First-principles data

- Pd3CoSe2Te2 [P3m1], -1.2% biaxial strain in the (0001) plane: DFT-PBE strain component in the direction normal to (0001) 1.540 %
- tetragonal ScH2F [No. 123]: HSE03 calculated E_gap 3.43 eV
- NbSSe [P63mc], at 1 GPa: r²SCAN+D3(BJ) atomic volume 20.4 Å³ per atom
- tetragonal Hg2Mn3O5 [No. 139]: DFT-PBEsol calculated E_gap 0.00 eV
- Zn6As3BrCl2 [P31m], on the lattice of Zn6P3BrCl2: r²SCAN+D3(BJ) density of states within about 0.4 eV of the Fermi energy 0.075 states/eV per atom
- cubic RbCl [No. 225], with the lattice vectors of RbBr: PBE+SOC calculated E_gap 4.60 eV [measured: unstrained RbCl (Fm-3m): band gap = 8.3 eV]
- monoclinic ZrSi2O6 [No. 5], under uniaxial strain of -2% in the [100] direction: RPBE calculated E_gap 5.39 eV
- Cs2Sn2Br3I3 [Cmmm]: DFT-PBEsol atomic volume 42.4 Å³ per atom
- trigonal SnBi2Sb2Te7 [No. 164]: PBEsol+D3(BJ) (remark: doubtful: the gap is so narrow that the bands may be crossed or inverted) calculated minimum direct energy gap 0.141 eV
- orthorhombic NaRhVO4 [No. 62]: PBE+U atomic volume 10.7 Å³ per atom
- Li2ScBiS4 [C2/m]: DFT-PBEsol harmonic mean of the directional hole effective masses 0.656 mₑ
- Ga-III [No. 139]: DFT-PBEsol density of states within about 0.2 eV of the Fermi energy 0.383 states/eV per atom, avg. Fermi velocity vF 16.26 10⁵ m/s
- tetragonal GeSn4S2Te3 [No. 107]: PET-MAD-S 1.6 (machine-learned potential) (remark: without LO-TO splitting) highest optical phonon frequency at Γ 228 cm⁻¹
- W2ReO9 [P-3m1]: PET-OMAD-S (machine-learned potential) atomic volume 13.6 Å³ per atom
- hexagonal WMoO4 [No. 187]: MS2 electron band mass 0.62 mₑ
- orthorhombic Sn3Ge3Si2 [No. 25]: DFT-PBEsol atomic volume 26.3 Å³ per atom